r2SCAN gives ThCr2Si2-type Co2BaAs2 a net moment of 0.0 μB per atom.
r2SCAN gives monoclinic FeCuLaCaO6 in Pc a density of 5.91 g/cm³, an energy above competing phases of 7 meV/atom, a cohesive energy of 5.43 eV/atom and a states at Fermi level of 0.15 per eV per atom.
r2SCAN gives tetragonal Co2SrGe2 in I4/mmm an energy of formation of -0.4 eV per atom.
r2SCAN predicts that a (010)-oriented surface of orthorhombic NiFe4 in Fmmm has a surface energy of 2.4 J/m².